With r2SCAN+rVV10, we obtain for CsRb<sub>3</sub>Np<sub>2</sub>S<sub>6</sub> (C2/m, no. 12) an electron effective mass of 43.00 mₑ.
Calculations on PdTcO<sub>5</sub> (P1, no. 1) with r2SCAN+rVV10 yield an electron effective mass of 1.80 mₑ.
With r²SCAN, we obtain for Ba<sub>2</sub>SeO<sub>5</sub> (I4mm, no. 107) an electron effective mass of 0.68 mₑ.
Calculations on ThZrGe<sub>2</sub>O<sub>8</sub> (I-4m2, no. 119) with r²SCAN yield an electron effective mass of 0.56 mₑ.